formula & symmetry & case & theory & result \\
\hline
CdSeO4·H2O & P21/c & hole transport & r2SCAN + SOC & Seebeck coefficient at 900 K (doping 1e+18 per cm³) 785 μV/K; Seebeck coefficient at 900 K (doping 1e+19 per cm³) 587 μV/K; Seebeck coefficient at 900 K (doping 1e+20 per cm³) 389 μV/K; Seebeck coefficient at 900 K (doping 1e+21 per cm³) 197 μV/K \\
Sr2ZnAsP & Cmc21 & - & r2SCAN + SOC & undoped Seebeck coefficient with scattering by density of states (600 K) -606 μV/K; undoped Seebeck coefficient with scattering by density of states (900 K) -389 μV/K \\